Computed values

AlAsSZn (R3m, No. 160) | Boltzmann equation in r²SCAN+rVV10 | Wigner coherence term as a fraction of the total lattice thermal conductivity at room temperature (r2SCAN, Boltzmann transport): 0.51 % | κ$_{L}$,max/κ$_{L}$,min at room temperature (r2SCAN, BTE): 1.05 | smallest principal value of the lattice thermal conductivity tensor at room temperature from the Boltzmann transport equation with r²SCAN: 18.87 W/(m·K) | mean relative spectral width of the phonon modes at room temperature from Boltzmann transport theory at the r²SCAN level: 0.98 % | mean κ$_{lat}$ at room temperature obtained by solving the phonon Boltzmann equation with r2SCAN force constants: 19.51 W/(m·K)
Mg3ZnS4 (P-43m) | Boltzmann equation in r²SCAN | Wigner coherence term as a fraction of the total lattice thermal conductivity at room temperature (r2SCAN, Boltzmann transport): 1.53 % | κ$_{L}$,max/κ$_{L}$,min at room temperature (r2SCAN, BTE): 1.00 | smallest principal value of the lattice thermal conductivity tensor at room temperature from the Boltzmann transport equation with r²SCAN: 17.72 W/(m·K) | mean relative spectral width of the phonon modes at room temperature from Boltzmann transport theory at the r²SCAN level: 0.78 % | lattice thermal conductivity (κ$_{xx}$ + κ$_{yy}$ + κ$_{zz}$)/3 at room temperature in r2SCAN: 17.72 W/(m·K)